Computed values

| crystal | space group | system | theory | remark | result |
|---|---|---|---|---|---|
| Ca3HfSnO7 | No. 9 | H interstitial | the study of a defect in HSE06 (on r²SCAN's structures) | - | HSE06 donor level of Hi below the conduction band minimum 0.79 eV; acceptor transition level of the defect above the valence band maximum (HSE06) 4.28 eV; deepest defect level from the nearest band edge (HSE06) 0.79 eV |
| olivine-type CaYGaO4 | - | H interstitial | the study of a defect in HSE06 (on r²SCAN+rVV10's structures) | - | HSE06 donor level of Hi below the conduction band minimum 1.40 eV; acceptor transition level of the defect above the valence band maximum (HSE06) 4.01 eV; deepest defect level from the nearest band edge (HSE06) 1.40 eV |
| wurtzite-derived Zn3WN4 | - | H interstitial | the study of a defect in HSE06 (with r²SCAN+rVV10's lattice and size correction) | - | HSE06 donor level of Hi below the conduction band minimum 1.24 eV; acceptor transition level of the defect above the valence band maximum (HSE06) 2.72 eV; deepest defect level from the nearest band edge (HSE06) 1.24 eV; formation energy of interstitial H⁺ at the valence band maximum (HSE06, relative to H2 gas) -0.44 eV |
| K3TaS4 | Pnma | interstitial H | the study of a defect in HSE06 (on r²SCAN+rVV10's structures) | - | HSE06 donor level of Hi below the conduction band minimum 1.47 eV; acceptor transition level of the defect above the valence band maximum (HSE06) 2.25 eV; deepest defect level from the nearest band edge (HSE06) 1.47 eV |
| KInO2 | No. 166 | H interstitial | a hydrogen-like model (on r²SCAN+rVV10's band mass) | a hydrogen-like estimate | HSE06 donor level of Hi below the conduction band minimum 0.05 eV; deepest defect level from the nearest band edge (HSE06) 0.05 eV |
| ordered Mg0.5Zn0.5O | No. 166 | H interstitial | the study of a defect in HSE06 (on r²SCAN+rVV10's structures) | - | HSE06 donor level of Hi below the conduction band minimum 0.25 eV; acceptor transition level of the defect above the valence band maximum (HSE06) 4.28 eV; deepest defect level from the nearest band edge (HSE06) 0.25 eV |